{"compound": "tetragonal SnO2(100)/tetragonal BaTiO3(110) stack", "method": "r2SCAN+rVV10 with HSE06 band edges", "valence band discontinuity ΔE_v (positive if higher in the film) [eV]": -0.594, "conduction band discontinuity ΔE_c (positive if higher in the film) [eV]": -1.03}
{"compound": "tetragonal Ta5Ge3(110) on fcc Au(111)", "method": "r2SCAN+rVV10", "work of separation (WoS) [J m-2]": 3.35, "shortest distance across the interface [Å]": 2.72, "work function difference (film minus the substrate) [eV]": -1.15}
{"compound": "P63mc CdSe(10-10) on Ama2 Sr2SnS4(100)", "method": "r2SCAN+rVV10 with HSE06 band edges", "valence band discontinuity ΔE_v (positive if higher in the film) [eV]": 0.422, "conduction band discontinuity ΔE_c (positive if higher in the film) [eV]": -1.71}
{"compound": "P63/mmc MoSe2(0001) on R-3m Ba3Nb2O8(01-12), fit 3", "method": "r2SCAN+rVV10", "work of separation (WoS) [J m-2]": 0.305, "shortest distance across the interface [Å]": 3.03, "interface dipole [eV]": 0.437}
{"compound": "AlAs/In0.4375Al0.4375Ga0.125P on GaAs(001)", "method": "HSE06 + spin-orbit coupling", "conduction band discontinuity ΔE_c (positive if higher in the second layer) [eV]": 0.00971, "valence band discontinuity ΔE_v (positive if higher in the first layer) [eV]": 0.183, "calculated bandgap of the first layer [eV]": 1.97, "calculated bandgap of the second layer [eV]": 2.16}
{"compound": "β-Mo2N(101) on tetragonal CdZnTe2(100) [zincblende (110)]", "method": "r2SCAN+rVV10", "remark": "this method failed a lab check: work of separation", "work of separation (WoS) [J m-2]": 2.37}
{"compound": "orthorhombic Na2PtO2(010)/cubic BaSnO3(100) stack", "method": "r2SCAN+rVV10 with HSE06 band edges", "valence band discontinuity ΔE_v (positive if higher in the film) [eV]": 2.07, "conduction band discontinuity ΔE_c (positive if higher in the film) [eV]": 2.68}
{"compound": "cubic Yb(100) on tetragonal SrHCl(001)", "method": "r2SCAN+rVV10", "remark": "this method failed a lab check: work of separation", "work of separation (WoS) [J m-2]": 0.400}
{"compound": "cubic FeSi(110) on cubic ZnSe(110)", "method": "r2SCAN+rVV10", "work of separation (WoS) [J m-2]": 1.24, "shortest distance across the interface [Å]": 2.27, "interface dipole [eV]": 0.249}
{"compound": "CrB-type NiB(111) on fluorite-type NiSi2(110)", "method": "r2SCAN+rVV10", "work of separation (WoS) [J m-2]": 2.63, "shortest distance across the interface [Å]": 1.99, "work function difference (film minus the substrate) [eV]": 0.603}
{"compound": "cubic FeS2(100) on hexagonal ZnO(11-20)", "method": "r2SCAN+rVV10", "work of separation (WoS) [J m-2]": 1.95, "shortest distance across the interface [Å]": 2.15, "interface dipole [eV]": 0.0890}
{"compound": "In0.0625Al0.4375Ga0.5As/In0.625Al0.25Ga0.125P heterostructure, (001) orientation, at the in-plane lattice constant of InP", "method": "HSE06 + spin-orbit coupling", "conduction band discontinuity ΔE_c (positive if higher in the second layer) [eV]": 0.0415, "valence band discontinuity ΔE_v (positive if higher in the first layer) [eV]": 0.365, "calculated bandgap of the first layer [eV]": 1.32, "calculated bandgap of the second layer [eV]": 1.73}